{"formula": "AgCuZnGeTe4", "sg": "I-4", "xc": "r2SCAN+rVV10", "450 nm reflectance [%]": 33, "550 nm reflectance [%]": 30, "633 nm reflectance [%]": 27, "650 nm reflectance [%]": 27}
{"formula": "CaLaAuGe", "sg": "F-43m", "xc": "r2SCAN meta-GGA", "D(E_F) [per eV per atom]": 0.11}